Simulation summary

We ran hybrid DFT (HSE06) on the (100) surface plane of TaIrO₄ [No. 12] (5.9 Å thick film) and found that its E_vac − E_CBM is 4.71 eV.
When a neutral S-on-Sn antisite (site 1 of 3) in TiSn3NbS10 [P3m1] (45-atom cell, from the pure elements) is calculated with r2SCAN+D3(BJ), the defect formation energy is 3.05 eV.
We ran hybrid DFT (HSE06) on CaBiO₃ [No. 146] and found that its computed maximum bandgap in the neighbourhood of the Fermi energy is 3.251 eV and its computed energy separation between the highest filled and lowest empty states is 3.251 eV.
We ran WC on the (100) surface plane of Y₂Ni₂Sn [No. 127] (7.3 Å thick film) and found that its density of states within about 0.2 eV of the Fermi energy is 0.730 states/eV per atom.
We ran DFT (r2SCAN) on the (10-10) surface plane of HfN (hafnium(III) nitride) [No. 194] (10.8 Å thick film) and found that its work function is 3.94 eV. Measurements on HfN (Fm-3m) find a work function of 3.7 eV.
When Al substituting for Co (site 2 of 5) in Co5Pd2Ni [R3m] (5% Al) is calculated with DFT (PBEsol) (remark: doubtful: differences from other cells or methods may come from unequal k-meshes, smearings or other settings), the total spin moment per cell is 36.05 μ_B.
We ran DFT (PBEsol) on Sr substituting for W in W2B [I4/mcm] (1 in 16) and found that its density of states within about 0.4 eV of the Fermi energy is 0.511 states/eV per atom.
We ran DFT-LDA on the (001) surface plane of Mn₃P [No. 63] (8.6 Å thick film) (remark: not the ground state; doubtful) and found that its work function is 4.25 eV.
When Ti substituting for Zr in ScZrGa4 [F-43m] (1 in 4) is calculated with MS1, the density of states within about 0.4 eV of the Fermi energy is 0.410 states/eV per atom.
When an In-on-Mg substitution (In(Mg)) (next to 8 Mg and 4 Sc) in Mg₅Sc₄ [No. 139] (In doping level: 20%) is calculated with DFT (PBEsol), the density of states within about 0.4 eV of the Fermi energy is 0.931 states/eV per atom.
When a neutral Zn vacancy in ZnP2O4H4 [Pmma] (44-atom cell) is calculated with optB88-vdW, the total spin moment per cell is 1.996 μ_B and the maximum site-projected spin moment is 0.342 μ_B.
When Be substituting for Si in C40 CrSi2 [P6222] (1 in 18) is calculated with PET-OMat-S (machine-learned potential), the energy of substitution is -0.27 eV.
When InGaAl4As6 [Cm] is calculated with DFT (r2SCAN) (remark: doubtful), the me* is 0.32 m_e.
We ran hybrid DFT (HSE06) on ordered Sr₀.₅Ca₀.₅CrO₄ [No. 12] and found that its computed electronic band gap is 4.22 eV.
When a (100)-oriented slab of Mg₄Pt₂Ga₃ (around 14 Å in thickness, indices relative to the ordered structure's axes, outermost Mg exchanged for In) is calculated with SCAN+rVV10, the work function is 4.41 eV.
When Sc₄Ni₄Ga₃Si [No. 10] is calculated with MS-B86bl (remark: doubtful: it includes the strain energy of another functional's geometry), the ΔH_mix relative to ScNiGa (Imma) and ScNiSi (Imma) is 1.990 meV/atom.
When the (101) surface of CaLa2Cu2O6 [I4/mmm] (3.7 Å film) is calculated with r2SCAN+D3(BJ), the specific surface energy is 1.27 J/m^2.
When the (001) surface plane of YTaN₂O [No. 62] (11.0 Å thick film) is calculated with hybrid DFT (HSE06), the specific surface energy is 1.70 J/m^2.
We ran hybrid DFT (HSE06) on the (110) surface of Ta5Rh4Pt [P4/mmm] (4.0 Å film) (remark: doubtful: it includes the strain energy of another functional's geometry) and found that its specific surface energy is 2.66 J/m^2.
We ran SOGGA on the (101) surface plane of Cu₈Si [No. 139] (13.1 Å thick film) and found that its work function is 4.50 eV.
When ZrSnTe₄ [No. 74] is calculated with DFT (PBEsol), the density of states within about 0.4 eV of the Fermi energy is 0.506 states/eV per atom.
We ran r2SCAN+rVV10 on the (111) surface plane of L12 TiIr₃ (4.4 Å thick film) (remark: doubtful) and found that its density of states within about 0.2 eV of the Fermi energy is 0.663 states/eV per atom.
When K₂PdS₂ [No. 36] is calculated with DFT (r2SCAN) (remark: doubtful), the hole eff. mass (directional harmonic avg.) is 1.576 m_e.
We ran r2SCAN-L on MgSc₄Ag [No. 123] and found that its density of states within about 0.2 eV of the Fermi energy is 1.764 states/eV per atom.
When ordered Cu₂SiTe₁.₅Se₁.₅ [No. 1] is calculated with DFT (PBEsol), the ΔH_mix relative to Cu₂SiSe₃ (Cc) and Cu₂SiTe₃ (Cc) is 14.15 meV/atom.
When the (110) surface plane of MgIrAgIn [No. 216] (4.6 Å thick film) is calculated with DFT (r2SCAN), the density of states within about 0.2 eV of the Fermi energy is 0.512 states/eV per atom.
We ran DFT (PBEsol) on the (001) surface plane of LiCaSb [No. 62] (8.2 Å thick film) and found that its computed electronic band gap is 0.95 eV.
We ran MS1 on a La-on-Y substitution (La(Y)) in tetragonal yttrium disilicide (1 out of 10) and found that its energy of substitution is -0.29 eV.
We ran SCAN on a neutral In vacancy (V(In)) in Ni₃InSnS₂ [No. 166] (relative to the pure elements, supercell of 28 atoms) (remark: doubtful: it includes the strain energy of another functional's geometry) and found that its defect formation energy is 1.47 eV.
We ran vdW-DF2 on a neutral Cl vacancy (V(Cl)) in SrClBr [No. 129] (relative to the pure elements, supercell of 24 atoms) (remark: doubtful: it includes the strain energy of another functional's geometry) and found that its defect formation energy is 5.67 eV.
We ran DFT-LDA on Y₃Au₂Ga [No. 123] and found that its density of states within about 0.4 eV of the Fermi energy is 0.694 states/eV per atom.
When HfZr₂Ni₄Ge₂Si₂ [No. 71] is calculated with vdW-DF-C09 (remark: doubtful: it includes the strain energy of another functional's geometry), the ΔHf is -0.85 eV/atom.